DFT results

HfO2 [Pca2_1], Y substitutional on Hf, charge +1, spin 1, about C1 symmetry, nucleus: Hf with 7 O at 2.02 to 2.18 Å, 2.18 Å from the atom with the most spin | DD-PBE0 on HSE06 geometries (remark: a lower, rearranged state exists; the defect's images may have set the spin's place; the electron may be partly the host's own; the isotropic part lacks core polarization) | ¹⁷⁷Hf isotropic hyperfine parameter a_iso -14.1 MHz | dipolar ¹⁷⁷Hf hyperfine coupling constant T (A∥ = a_iso + 2T) -0.35 MHz